Calculated properties

DFT-r2SCAN predicts that Ta2W (I4/mmm) has a lattice parameter a of 3.243 angstrom, a c lattice constant of 9.831 angstrom, a mass per unit volume of 17.53 g/cm3 and a mean nearest-neighbour (NN) spacing of 2.783 angstrom.
DFT-r2SCAN gives Sc2PBi (P6_3/mmc) (+1% (11-20) biaxial strain) a density of electronic states g(E) within roughly 0.2 eV on either side of the Fermi level of 0.457 states/eV per atom, a ΔE vs. the undeformed cell of 1.910 meV/atom and a ⟨σ_∥⟩ (tension positive) of 1.227 GPa.
DFT-r2SCAN gives CsAg2RhF6 (R-3) a mean atomic volume of 17.7 Å³ per atom.
DFT (LDA) gives MgY2In (Fm-3m) an elastic constant C44 of 59.07 GPa and a Poisson's ratio ν_H in the Hill approximation of 0.281.